First-principles data

TiN(001)–amorphous HfO$_2$–TiN(001) junction with O added at an areal density of 5.2 nm⁻², Hf atom (bonded to 7 O at 2.04 to 2.27 Å; bonded to the added O; 3.2 Å into the amorphous HfO2 from the electrode's outer plane) at interstitial O (1.5 Å into the amorphous HfO2 from the electrode's outer plane) in a stack | r2SCAN ΔSCF (remark: atoms' shifts narrowly missed their lab check; one small model of the interface; the stack has a lower, rebuilt form; includes a wider rearrangement of the stack; atoms move off their sites; the frozen core made Hf's shifts 21% too large in test molecules) | change in the same atom's Hf 4f binding energy on introducing the defect -0.15 eV
monoclinic hafnium dioxide, $\mathrm{Se_{O}}$, charge +2, on the O site with 3 Hf at 2.04 to 2.14 Å, atom: Hf with 6 O at 2.03 to 2.22 Å and 1 Se at 2.63 Å, 2.3 Å from the defect | r2SCAN ΔSCF (remark: such values missed their lab check, which had only other elements; the frozen core may make Hf's shifts 10 to 20% too large) | Hf 4f core-electron binding energy shift (ΔCEBE) relative to the pristine lattice 0.36 eV | initial-state Hf 4f binding-energy shift with respect to the pristine crystal 0.56 eV | screening contribution to the Hf 4f binding-energy shift with respect to the pristine crystal -0.20 eV
monoclinic-phase (001) HfO$_2$ on top of a-SiO$_2$, Hf atom (bonded to 7 O at 2.04 to 2.26 Å; 6.3 Å into the monoclinic HfO2 from the interface) in a stack | HSE06 ΔSCF (remark: atoms' shifts narrowly missed their lab check; one small model of the interface; the frozen core made Hf's shifts 21% too large in test molecules) | Hf 4f BE shift vs. the mean BE inside m-HfO$_2$ 0.00 eV
amorphous HfO2 on amorphous In2O3, Hf atom (bonded to 8 O at 2.10 to 2.35 Å; 4.4 Å into the amorphous HfO2 from the interface) in a stack | PBEsol ΔSCF on HSE06 geometries (remark: atoms' shifts narrowly missed their lab check; one small model of the interface; the frozen core made Hf's shifts 21% too large in test molecules) | Hf 4f BE shift (reference: mean peak position inside the amorphous HfO$_2$ film) 0.09 eV | initial-state contribution to the Hf 4f core-level shift relative to the mean line inside the amorphous HfO$_2$ 0.18 eV | final-state part of the Hf 4f CLS (vs. a-HfO$_2$ interior mean) -0.09 eV
o-Hf$_{0.5}$Zr$_{0.5}$O$_2$(100) on a-SiO$_2$, Hf atom (bonded to 6 O at 2.05 to 2.10 Å; 2.3 Å from the defect's centre; 4.2 Å into the orthorhombic Hf0.5Zr0.5O2 from the interface) at an O vacancy (charge +2; 3.0 Å into the orthorhombic Hf0.5Zr0.5O2 from the interface) in a stack | PBEsol ΔSCF on HSE06 geometries (remark: atoms' shifts narrowly missed their lab check; one small model of the interface; the alloy is an ordered stand-in; the frozen core made Hf's shifts 21% too large in test molecules) | core-level Hf 4f binding-energy shift (relative to the mean line inside the orthorhombic Hf0.5Zr0.5O2 without the defect) 0.23 eV | initial-state part of the Hf 4f shift (relative to the mean line inside the orthorhombic Hf0.5Zr0.5O2 without the defect) 0.22 eV | screening part of the Hf 4f XPS chemical shift, measured from the mean line position within the orthorhombic Hf$_{0.5}$Zr$_{0.5}$O$_2$ with the defect absent 0.01 eV
amorphous Al$_2$O$_3$ with an amorphous HfO$_2$ overlayer, Hf atom (bonded to 5 O at 2.03 to 2.31 Å; 2.1 Å from the defect's centre; 2.8 Å into the amorphous HfO2 from the interface) at an O vacancy (charge -1; spin moment 1 μB; 1.7 Å into the amorphous HfO2 from the interface) in a stack | r2SCAN ΔSCF on HSE06 geometries (remark: atoms' shifts narrowly missed their lab check; one small model of the interface; the mean of any spin-split line; includes a wider rearrangement of the stack; the frozen core made Hf's shifts 21% too large in test molecules) | change in the same atom's Hf 4f binding energy on introducing the defect -1.56 eV
alpha-quartz SiO2 (space group P3221), C on Si's site next to Hf on Si's site, charge 0, atom: Hf with 4 O at 1.92 to 1.96 Å, part of the defect | HSE06 ΔSCF on r2SCAN geometries (remark: such values missed their lab check, which had only other elements; the frozen core may make Hf's shifts 10 to 20% too large) | Hf 4f binding energy minus that of hafnium substituting for silicon in charge state 0 0.24 eV
(001)Si/HfO$_2$ structure, Hf atom (bonded to 6 O at 2.01 to 2.11 Å; 6.9 Å into the amorphous HfO2 from the interface) in a stack | r2SCAN ΔSCF on HSE06 geometries (remark: atoms' shifts narrowly missed their lab check; one small model of the interface; the frozen core made Hf's shifts 21% too large in test molecules) | Hf 4f BE shift (reference: mean peak position inside the amorphous HfO$_2$ film) -0.44 eV
HfZrO4 (space group Pc), vacancy of Zr, polar orthorhombic phase, Hf and Zr in alternate (001) planes, charge -4, atom: Hf with 7 O at 1.98 to 2.29 Å, 3.4 Å from the defect | r2SCAN ΔSCF (remark: such values missed their lab check, which had only other elements; the frozen core may make Hf's shifts 10 to 20% too large) | Hf 4f core-electron binding energy shift (ΔCEBE) relative to the pristine lattice -0.86 eV | initial-state Hf 4f binding-energy shift with respect to the pristine crystal -0.84 eV | screening contribution to the Hf 4f binding-energy shift with respect to the pristine crystal -0.02 eV
amorphous In$_3$GaZn$_2$O$_8$ with an amorphous HfO$_2$ overlayer, Hf atom (bonded to 7 O at 2.03 to 2.22 Å; 2.1 Å from the defect's centre; 6.1 Å into the amorphous HfO2 from the interface) at an O vacancy (charge +2; 4.4 Å into the amorphous HfO2 from the interface) in a stack | r2SCAN ΔSCF on HSE06 geometries (remark: atoms' shifts narrowly missed their lab check; one small model of the interface; includes a wider rearrangement of the stack; atoms move off their sites; the defect has rebonded away from its first site; the frozen core made Hf's shifts 21% too large in test molecules) | core-level shift (CLS) of Hf 4f from its mean binding energy inside the pristine (defect-free) amorphous HfO$_2$ 0.25 eV
amorphous HfO2 on monolayer MoS2, Hf atom (bonded to 6 O at 2.02 to 2.46 Å; 2.1 Å from the defect's centre; 2.0 Å into the amorphous HfO2 from the interface) at an O dangling bond (backed by one Hf) (charge -1; 2.0 Å into the amorphous HfO2 from the interface) in a stack | HSE06 ΔSCF on HSE06+D3(BJ) geometries (remark: atoms' shifts narrowly missed their lab check; one small model of the interface; the frozen core made Hf's shifts 21% too large in test molecules) | core-level shift (CLS) of Hf 4f from its mean binding energy inside the pristine (defect-free) amorphous HfO$_2$ -0.42 eV
HfO$_2$/SiO$_2$ bilayer on (110) silicon, Hf atom (bonded to 5 O at 1.88 to 2.10 Å; 4.0 Å into the amorphous HfO2 from the SiO2/HfO2 interface nearest the channel's lower face) in a stack | HSE06 ΔSCF (remark: atoms' shifts narrowly missed their lab check; one small model of the interface; a final state kept from drawing electrons into an empty level; the frozen core made Hf's shifts 21% too large in test molecules) | Hf 4f BE shift (reference: mean peak position inside the amorphous HfO$_2$ film) -0.39 eV
Hf$_{0.5}$Zr$_{0.5}$O$_2$/SiO$_2$ bilayer on (001) silicon, Hf atom (bonded to 5 O at 1.96 to 2.17 Å; 0.7 Å into the amorphous SiO2 from the SiO2/Hf0.5Zr0.5O2 interface nearest the channel's upper face) in a stack | PBEsol ΔSCF on HSE06 geometries (remark: atoms' shifts narrowly missed their lab check; one small model of the interface; a final state kept from drawing electrons into an empty level; the frozen core made Hf's shifts 21% too large in test molecules; includes this model's interface dipole) | Hf 4f BE shift (reference: mean peak position inside the amorphous Hf$_{0.5}$Zr$_{0.5}$O$_2$ film) 0.72 eV | initial-state contribution to the Hf 4f core-level shift relative to the mean line inside the amorphous Hf$_{0.5}$Zr$_{0.5}$O$_2$ 0.42 eV | final-state part of the Hf 4f CLS (vs. a-Hf$_{0.5}$Zr$_{0.5}$O$_2$ interior mean) 0.30 eV